Simulation summary

HfF4 (-111), reaction Hf* + 4 F* + 3 Hacac(g) → Hf vacancy + HfF(acac)3(g) + 3 HF(g) at a top Hf atom (originally bonded to 6 F), A = 1.78 nm² per surface cell by HSE06-D3(BJ)//r²SCAN+rVV10 (remark: r2SCAN+rVV10 missed its lab check on which materials etch) → energy change of the overall reaction per etched atom 2.55 eV
SnF4 (bulk) (I4/mmm), etch reaction SnF4(s) + CF3COOH(g) → SnF3(CF3COO)(g) + HF(g) by r²SCAN+rVV10 → energy change of the overall reaction per etched atom 2.05 eV
amorphous ZrF4, reaction Zr* + 4 F* + 4 Hhfac(g) → Zr vacancy + Zr(hfac)4(g) + 4 HF(g) at a top Zr atom (originally bonded to 6 F), A = 1.39 nm² per surface cell by RPBE//r²SCAN+rVV10 (remark: r2SCAN+rVV10 missed its lab check on which materials etch; one site of one small amorphous model) → energy change of the overall reaction per etched atom 2.74 eV
ScF3 (bulk) (Pm-3m), etch reaction ScF3(s) + iPrOH(g) → ScF2(OiPr)(g) + HF(g) by r²SCAN+rVV10 → energy change of the overall reaction per etched atom 4.26 eV
ZrO2 (bulk) (P21/c), etch reaction ZrO2(s) + 4 CH3OH(g) → Zr(OCH3)4(g) + 2 H2O(g) by HSE06-D3(BJ)//r²SCAN+rVV10 (remark: only r2SCAN+rVV10 has a lab check's verdict) → energy change of the overall reaction per etched atom 1.90 eV
α-AlF3(01-12) at its fivefold site, reaction Al* + 3 F* + 3 CH3SH(g) → Al vacancy + Al(SCH3)3(g) + 3 HF(g) at a top Al atom (originally bonded to 5 F), 1.92 nm² cell by ωB97M-V//r²SCAN+rVV10 (remark: r2SCAN+rVV10 missed its lab check on which materials etch) → energy change of the overall reaction per etched atom 7.76 eV
fluorinated rutile SnO2(110) surface with F coverage of 9.3 nm⁻², reaction Sn* + 4 F* + 4 SiH4(g) → Sn vacancy + SnH4(g) + 4 SiH3F(g) at a top Sn atom (originally bonded to 5 O and 1 F), A = 1.29 nm² per surface cell by rev-vdW-DF2//r²SCAN+rVV10 (remark: r2SCAN+rVV10 missed its lab check on which materials etch; sensitive to the slab's thickness; the last uptake includes an O atom's return to its site) → energy change of the overall reaction per etched atom 1.68 eV